Calculated properties

1. Ge3As4 [P-43m], neutral Ge-on-As antisite, 28-atom cell, Ge-rich: SCAN (remark: doubtful: it includes the strain energy of another functional's geometry) E_f 0.84 eV
2. Ta₂WMoS₈ [Pmm2], neutral Vac_S defect (site 2 of 4), relative to the pure elements, supercell of 24 atoms: PBE (remark: doubtful: it includes the strain energy of another functional's geometry) E_f 2.68 eV
3. SnGe₇Si₄ [P3m1], neutral Vac_Ge defect (site 2 of 7), relative to the pure elements, supercell of 36 atoms: PBEsol E_f 0.69 eV
4. AlB₅N₃P₃ [Cm], neutral N_P defect (site 2 of 3), relative to the pure elements, supercell of 36 atoms: r²SCAN+D3(BJ) (remark: doubtful: it includes the strain energy of another functional's geometry) E_f -0.82 eV